| compound | case | theory | remark | highest harmonic wavenumber of H [cm⁻¹] | Bader charge of the hydrogen atom [e] |
|---|---|---|---|---|---|
| H interstitial in low-density amorphous InGaZnO4 (4.75 g/cm³) | charge -1, with H bonded to Zn at 1.55 Å, and 2.78 Å from the nearest O | r2SCAN meta-GGA | a learned potential made the glass; this method's wavenumbers just missed their lab check | 1772 | -0.40 |